Computed values

Within r2SCAN-D4/SMD//B3LYP-D4, the aqueous reaction CH3C(O)OOH + H10OSi5 (SMILES O[SiH]1[SiH2][SiH2][SiH2][SiH2]1) → CH3COOH + H10O2Si5 (SMILES O[SiH]1O[SiH2][SiH2][SiH2][SiH2]1) (undissociated solutes at 1 mol L⁻¹ in pure water, no explicit solvent molecules) (remark: checked against only a few measurements) is found to have a free-energy change ΔG from reactants to products at 25 °C of -506.6 kJ/mol.
Within r2SCAN+rVV10, a freestanding (111)-oriented cubic fluorite CeO₂ (Fm-3m) film 2 cation layers thick (unpassivated) (remark: not checked against measurements) is found to have a ⟨q_Bader⟩ of cations in cation layer 1 (surface layer = 1, average of both faces) of 2.37 e.